aqueous-phase ligand exchange [Co(NO₃)(H₂O)₅]²⁺ + NO₃⁻ → [Co(NO₃)₂(H₂O)₄]⁺ + H₂O, ligand, in any protonation state: nitrate by PBE0-D3(BJ)/SMD//B3LYP-D4 with no outer waters (remark: the same calculation in ωB97M-V/SMD missed its lab check; the method's mean absolute error on like measurements is 10.0 log units) => log10 of the stability constant at 25 °C 3.7
Ir(111), with a quarter layer of O in fcc hollows (2×2), band of the antisymmetric Ru-C stretch of CH bonded to two C and Ru (mixed with the skeletal bend at C bonded to three C and Ru; skeletal bend at CH bonded to two C and Ru; the lower in wavenumber of 2 such; one mode per cell) at the reacting site after the step Ru(EtCp)2 → C14H17Ru* + H* (Ru(EtCp)2 dissociates at a C-H bond of an ethyl's CH3), 1.0 nm² cell by r²SCAN+rVV10 (remark: not checked against measurements; the product may have lower forms) => surface-normal component of the infrared intensity per cell 0.3 km/mol
RuSi [Pm-3m], free-standing 1.44 nm thick (110) film, 7 atomic layers, 300 K, current along [1-10] by r²SCAN (remark: not checked against measurements) => ballistic conductance per unit width at E − E_F = -0.2 eV 10.2 G₀/nm, ballistic conductance per unit width at E − E_F = -0.1 eV 9.43 G₀/nm, ballistic conductance per unit width at E − E_F = +0.1 eV 7.94 G₀/nm, ballistic conductance per unit width at E − E_F = +0.2 eV 7.41 G₀/nm
MgZnO2 (Pmc21) with Al on 12.5% of the Zn sites (2.6×10²¹ cm⁻³), ordered alloy, periodic array of neutral dopants, at the undoped r2SCAN lattice, no spin-orbit coupling by LAK on r²SCAN geometries (remark: not checked against measurements) => penetration of the Fermi level into the conduction band 1.531 eV
interstitial H near the HfSiO₄/Si(001) interface, 7.6 Å into the amorphous HfSiO4 from interface 2, the lower (001) face of Si against HfSiO4, bonded to 1 O at charge +1, bonded to 1 Si at charge -1, Fermi level at the VBM of Si, against H2 molecules by HSE (remark: one site in one model; not checked against measurements) => formation energy for a defect charge of +1 0.35 eV, formation energy for a defect charge of -1 1.24 eV
the reaction SiH3Cl* → SiH3* + Cl* on Si-terminated PtSi(011) (axes b < a < c) precovered with 5.1 F per nm², 1.58 nm² cell by RPBE//rev-vdW-DF2 (remark: the surface itself rearranges; the layer rearranges into a higher form than its reference, and a lower one may exist) => reverse activation barrier from the separately adsorbed products 1.43 eV
AlNi [Pm3̄m], vacancy-mediated osmium diffusion, starting from Os_Al + V_Al, lowest-energy pair with Os moved to the Ni site by PBEsol on r²SCAN geometries (remark: the same calculation in r2SCAN missed its lab check; a lower, disordered structure isn't counted; an upper bound) => Q at fixed vacancy concentration 1.80 eV
regular Si–O bond near the interface of orthorhombic-phase HfO₂(100) on amorphous SiO₂, 0.6 Å into the amorphous SiO2 from interface 1, total charge 0, reaction: Si-O + H2 → Si-H + H-O by HSE (remark: one path at one site in one model; may include a change elsewhere in the stack; not checked against measurements) => forward energy barrier 2.80 eV, reverse barrier 0.63 eV, energy change of the reaction (products minus reactants) 2.17 eV
dissociation of adsorbed SiH₄ into adsorbed SiH₃ and H on the Br-covered, Si-terminated TaSi₂(101̄2) surface (7.9 Br nm⁻²), A = 1.53 nm² by optB88-vdW//rev-vdW-DF2 (remark: the same calculation in rev-vdW-DF2 missed its lab check on clean surfaces' barriers; the surface itself rearranges; an adsorbed state may be short-lived; the layer has a lower arrangement that the search missed; the layer rearranges into a higher form than its reference, and a lower one may exist; may include a further rebuilding of the surface; getting through the layer probably has a higher barrier) => reverse activation barrier from the separately adsorbed products 0.88 eV
gaseous SbH2(NEt2), name: (diethylamido)dihydridoantimony by G0W0@ωB97X-D3(BJ)//ωB97X-D3(BJ) => binding energy of occupied level 1, counted from the highest, with levels of like energy grouped 8.3 eV
NiSi₂ [Fm3̄m], tungsten substituting for silicon (W_{Si}), chemical potentials bounded by the elemental phases or spontaneous vacancy formation, competing compounds not considered by RPBE on r²SCAN geometries (remark: not checked against measurements) => heat of solution of bulk tungsten at the Ni-rich limit 1.17 eV, heat of solution of bulk tungsten at the Si-rich limit 1.64 eV
the reaction NiCl2* → NiCl* + Cl* on Ni-terminated δ-Ni2Si(100) (axes b < a < c) precovered with 7.6 CH3 per nm², 1.05 nm² cell by RPBE//rev-vdW-DF2 (remark: the saddle has no imaginary mode on a rigid slab; the layer rearranges into a higher form than its reference, and a lower one may exist; the search may have missed a lower arrangement of the layer) => transition-state energy referenced to the vapor-phase reactant 0.64 eV, E_TS(covered) − E_TS(clean), both relative to the gas phase 3.16 eV
a-InGaZnO₄ (cooling rate 3 K/ps), O atom (bonded to 1 In, 1 Ga and 2 Zn; 2.68 Å from the defect) at an O vacancy holding one H (charge -1; as H on metal; the missing O was bonded to 3 Ga; nearest metals Ga at 1.7 Å, Ga at 2.0 Å, Ga at 2.2 Å, Ga at 3.0 Å and Zn at 3.3 Å) by LAK on r²SCAN geometries (remark: such values missed their lab check; a learned potential made the glass; metals trap two of the electrons, and in HSE06 such forms are almost never as stable as charge +1) => ¹⁷O quadrupole coupling constant (C_Q) -2.20 MHz
OH-terminated anatase TiO₂(001) (4.7 terminal OH nm⁻²), surface Ti atom (bonded to 4 O, and to O of the adsorbate; 1.5 Å below the adsorbate-free surface's top heavy atom) beside the adsorbed product of the step OH* + MeOH → OMe* + H2O, θ = 0.78 nm⁻² by r²SCAN on r²SCAN+rVV10 geometries (remark: the real surface's full reconstruction is left out; the product may have lower forms) => ground-state QTAIM charge of Ti 2.27 e, QTAIM charge of Ti in the presence of the core hole, including the hole's charge 2.07 e
amorphous Ga-Zn oxide (Ga:Zn = 1:2), O atom (bonded to 2 Ga and 1 Zn; to 1 Ga and 2 Zn without the defect; 2.63 Å from the defect) at an O vacancy holding one H (charge -1; as H on metal; the missing O was bonded to 1 Ga and 2 Zn; nearest metals Zn at 1.4 Å, Ga at 1.6 Å, Zn at 2.3 Å, Zn at 3.2 Å and Zn at 3.3 Å) by HSE06 on r²SCAN geometries (remark: such values missed their lab check; a learned potential made the glass; metals trap two of the electrons, and in HSE06 such forms are almost never as stable as charge +1) => ¹⁷O quadrupole coupling constant (C_Q) 4.64 MHz
β-ZrF4(100) with one added ZrF4 unit, reaction Zr* + F* + CF3COOH(g) → Zr(CF3COO)* + HF(g) at the added Zr atom (originally bonded to 6 F), 1.54 nm² cell by ωB97M-V//r²SCAN+rVV10 (remark: not checked against measurements) => energy change on ligand uptake -0.45 eV